Formula & Symmetry & System & Method & Remark & Result \\
\hline
orthorhombic RbAgNa$_2$SeS & Imm2, orthorhombic & on the lattice of RbKNa2SeS & r2SCAN & doubtful & mean electronic relative permittivity 4.995; long-wavelength refractive index (mean over directions) 2.235 \\
tetragonal magnesium mercury zinc selenide MgHgZn$_2$Se$_4$ & I$\bar{4}$2m, tetragonal & - & PBEsol & doubtful & mean electronic relative permittivity 7.654; long-wavelength refractive index (mean over directions) 2.767 \\
BaLa2O4 & Fd-3m & - & PBEsol & - & mean electronic relative permittivity 4.040; long-wavelength refractive index (mean over directions) 2.010; birefringence (extraordinary less ordinary index) 0.000 \\
tetragonal calcium lead telluride Ca$_4$PbTe$_5$ & I4/mmm, tetragonal & at 1 GPa & PBEsol & doubtful & mean electronic relative permittivity 10.25; long-wavelength refractive index (mean over directions) 3.201 \\
tetragonal NaGaGeSe$_4$ & I$\bar{4}$, tetragonal & - & r2SCAN & - & mean electronic relative permittivity 5.352; long-wavelength refractive index (mean over directions) 2.313; birefringence (extraordinary less ordinary index) -0.017 \\
trigonal SrGeSeO$_6$ & P312, trigonal & - & LDA & - & mean electronic relative permittivity 3.526; long-wavelength refractive index (mean over directions) 1.878; birefringence (extraordinary less ordinary index) -0.165 \\
YAgSeS & Cm & - & PBEsol & - & mean electronic relative permittivity 8.010; long-wavelength refractive index (mean over directions) 2.830 \\
rhombohedral silver strontium tin chloride Ag$_2$SrSnCl$_6$ & R3, rhombohedral & - & PBEsol & - & mean electronic relative permittivity 4.082; long-wavelength refractive index (mean over directions) 2.020; birefringence (extraordinary less ordinary index) -0.038 \\
monoclinic BaSrBiSbO$_6$ & Cm, monoclinic & - & PBEsol & - & mean electronic relative permittivity 5.351; long-wavelength refractive index (mean over directions) 2.313 \\
monoclinic magnesium cadmium mercury sulfide MgCdHg$_2$S$_4$ & Pm, monoclinic & - & PBEsol & doubtful: two programs disagree under PBEsol & mean electronic relative permittivity 7.185; long-wavelength refractive index (mean over directions) 2.680 \\
monoclinic AlNbO$_4$ & - & +1% biaxial strain in the (001) plane & r2SCAN+D3(BJ)-ATM & - & mean electronic relative permittivity 3.909; long-wavelength refractive index (mean over directions) 1.977 \\
rhombohedral strontium lanthanum oxide Sr$_3$La$_4$O$_9$ & R3, rhombohedral & - & r2SCAN & - & mean electronic relative permittivity 3.791; long-wavelength refractive index (mean over directions) 1.947; birefringence (extraordinary less ordinary index) -0.011 \\